Calculated properties

Within HSE06 on r2SCAN geometries, an In atom (neighbours O at 2.10, 2.11, 2.13 and 2.14 Å; nearest metal In at 3.12 Å; 2.18 Å from the defect) with the most spin in its sphere at an O vacancy (charge +1; the missing O was bonded to 2 In, 1 Ga and 1 Zn; nearest metals Ga at 1.9 Å, Zn at 2.0 Å, In at 2.2 Å, In at 2.3 Å and In at 3.7 Å) in a-InGaZnO4 model prepared by cooling at 270 K/ps (remark: a learned potential made the glass; it may ionize in a larger cell; this form is never the stable one in HSE06) is found to have an integrated s spin density within the atom's PAW sphere of 0.058 electrons, a l = 1 projected spin population in the atom's PAW augmentation sphere of 0.022 electrons and a l = 2 spin population in the atom's PAW augmentation sphere of 0.006 electrons.